According to r2SCAN+rVV10, K$_{3}$La$_{2}$BiS$_{6}$ in No. 12 has a formation energy relative to the convex hull of 0.0 meV per atom, a cohesive energy of 4.48 eV atom⁻¹, a mass density of 3.93 g/cm3 and a ΔE$_{f}$ with SOC of -1.759 eV atom⁻¹.

At the r2SCAN+rVV10 level, Sr$_{4}$As$_{2}$N in No. 139 shows an interband ε$_{2}$ at 0.5 eV of 13, an interband ε$_{2}$ at 0.75 eV of 6.5, an interband ε$_{2}$ at 1 eV of 4.6, an interband ε$_{2}$ at 1.25 eV of 2.8, an interband ε$_{2}$ at 1.5 eV of 0.96 and an interband ε$_{2}$ at 2 eV of 0.62.

At the r2SCAN+rVV10 level, NiC$_{8}$H$_{12}$S$_{4}$ in No. 2 shows an elastic tensor component C$_{24}$ of -12.2 GPa, an elastic tensor component C$_{25}$ of -4.5 GPa, an elastic tensor component C$_{26}$ of 6.6 GPa, an elastic tensor component C$_{34}$ of -0.3 GPa, an elastic tensor component C$_{35}$ of 0.1 GPa and an elastic tensor component C$_{36}$ of 0.2 GPa.

According to r2SCAN meta-GGA, MgZn$_{4}$Al in No. 71 has a ρλ figure of merit along the worst transport axis of 9.17 ×10⁻¹⁶ Ω m².